{"compound": "BN", "space_group": "F4̄3m", "system": "vacancy–O defect pair (VB–ON), charge +1, spin 3/2, about C3v symmetry, nucleus: B with 4 N at 1.53 to 1.57 Å, 1.53 Å from the atom with the most spin, mean of 6 alike", "method": "r2SCAN on HSE06 geometries", "remark": "a state with opposed spins is lower; not HSE06's ground state; in a test radical the isotropic part was over 25% off the all-electron value", "¹¹B Fermi contact term A_iso [MHz]": -8.28, "b(¹¹B) (A∥ = a + 2b) [MHz]": 1.00}